Within r2SCAN+rVV10, Mg3Al2Se6 (R3) is found to have a crystallographic density D$_x$ of 3.48 g/cm^3, a signed distance to the hull of all other phases (positive above) of 49 meV/atom and a cohesive energy E$_c$ of 3.87 eV/atom. Within r2SCAN, TiTa$_5$C$_5$ (C2/m) is found to have a crystallographic density D$_x$ of 13.04 g/cm^3, a signed distance to the hull of all other phases (positive above) of 24 meV/atom, a cohesive energy E$_c$ of 8.23 eV/atom and a density of states at the Fermi level of 0.30 per eV per atom. CsTbSe4 (P4/nbm) was studied in r2SCAN, where its crystallographic density D$_x$ equals 5.63 g/cm^3 and its signed distance to the hull of all other phases (positive above) equals -1 meV/atom. Within r2SCAN+U, ZrWO4 (P-1) (no spin) is found to have a crystallographic density D$_x$ of 8.02 g/cm^3. Within r2SCAN+rVV10, Ga$_7$AlAs$_8$ (F$\bar{4}$3m) is found to have a crystallographic density D$_x$ of 5.13 g/cm^3, a signed distance to the hull of all other phases (positive above) of 2 meV/atom and a cohesive energy E$_c$ of 3.55 eV/atom. Within vdW-DF-cx, Sr$_2$Bi$_2$Se$_5$ (P$\bar{3}$m1) is found to have a crystallographic density D$_x$ of 6.26 g/cm^3 and a signed distance to the hull of all other phases (positive above) of 31 meV/atom. Within r2SCAN+rVV10, Fe$_7$Ga (P4/mmm) is found to have a crystallographic density D$_x$ of 8.14 g/cm^3, a signed distance to the hull of all other phases (positive above) of 5 meV/atom, a cohesive energy E$_c$ of 4.76 eV/atom and a density of states at the Fermi level of 0.53 per eV per atom. Within r2SCAN, MoPt$_4$ (I4/m) is found to have a crystallographic density D$_x$ of 19.16 g/cm^3, a signed distance to the hull of all other phases (positive above) of -8 meV/atom, a cohesive energy E$_c$ of 5.95 eV/atom and a density of states at the Fermi level of 0.82 per eV per atom. MnAlSnO$_5$ (Pnnm) was studied in r2SCAN+U, where its crystallographic density D$_x$ equals 4.28 g/cm^3 and its signed distance to the hull of all other phases (positive above) equals 172 meV/atom. Within r2SCAN+rVV10, Tl4MgCl6 (Im-3m) is found to have a crystallographic density D$_x$ of 4.89 g/cm^3, a signed distance to the hull of all other phases (positive above) of 90 meV/atom and a cohesive energy E$_c$ of 3.15 eV/atom. ZnGeAsP (I2$_1$2$_1$2$_1$) was studied in r2SCAN+rVV10, where its crystallographic density D$_x$ equals 4.84 g/cm^3, its signed distance to the hull of all other phases (positive above) equals 7 meV/atom and its cohesive energy E$_c$ equals 3.33 eV/atom. Within r2SCAN, Nd$_3$AgSiS$_7$ (P6$_3$) is found to have a crystallographic density D$_x$ of 4.96 g/cm^3 and a signed distance to the hull of all other phases (positive above) of -32 meV/atom.